Computed values

Crystal & System & Method & Remark & ΔE_B(O 1s, initial state) with respect to the pristine-film O average [eV] & Initial-state contribution to the O 1s binding energy shift, referenced to the same atom with no defect present [eV] \\
\hline
non-crystalline In–Ga–Zn oxide with [In]:[Ga]:[Zn] = 1:4:1 & O atom (of a hydroxyl; neighbours Ga at 1.86 Å (which has 4 O), Zn at 1.99 Å (4 O); H at 0.984 Å; 0.98 Å from the defect) at interstitial H (charge -1; as a hydroxyl; nearest metals Ga at 2.4 Å, Zn at 2.5 Å, Zn at 2.5 Å, Ga at 2.8 Å and In at 3.0 Å) & r2SCAN & not checked against measurements; a learned potential made the glass; it may ionize in a larger cell; metals trap two of the electrons, and in HSE06 such forms are almost never as stable as charge +1; without the cell's charged background, about 0.2 eV higher per unit of positive charge; with the core hole its sign may differ & 0.70 & 0.91 \\
amorphous InGaZnO₄ quenched at 270 K/ps & O atom (bonded to 2 In and 2 Ga; 3.96 Å from the defect) at interstitial H (charge -1; as a hydroxyl; nearest metals Ga at 2.5 Å, Ga at 2.6 Å, Zn at 2.6 Å, In at 2.7 Å and Ga at 2.8 Å) & r2SCAN & not checked against measurements; a learned potential made the glass; it may ionize in a larger cell; metals trap two of the electrons, and in HSE06 such forms are almost never as stable as charge +1; includes a lasting rearrangement of the glass; without the cell's charged background, about 0.2 eV higher per unit of positive charge; with the core hole its sign may differ & 0.23 & 0.20 \\
non-crystalline In–Ga–Zn oxide with [In]:[Ga]:[Zn] = 1:3:6 & O atom (bonded to 1 Ga and 3 Zn; 3.58 Å from the defect) at an O vacancy holding two H (charge +2; as one H on metal and a hydroxyl; the missing O was bonded to 1 In, 1 Ga and 2 Zn; nearest metals Ga at 1.9 Å, Zn at 2.0 Å, Zn at 2.2 Å, In at 3.1 Å and Ga at 3.5 Å) & r2SCAN & not checked against measurements; a learned potential made the glass; without the cell's charged background, about 0.2 eV higher per unit of positive charge; with the core hole its sign may differ & 0.80 & 0.25 \\
amorphous gallium zinc oxide with an atomic Ga:Zn ratio of 1:2 & O atom (bonded to 1 Ga and 2 Zn; 3.23 Å from the defect) at an O vacancy (charge 0; the missing O was bonded to 4 Zn; nearest metals Zn at 1.5 Å, Zn at 1.5 Å, Zn at 1.8 Å, Ga at 2.9 Å and Zn at 3.0 Å) & r2SCAN & not checked against measurements; a learned potential made the glass; with the core hole its sign may differ & -0.26 & -0.36 \\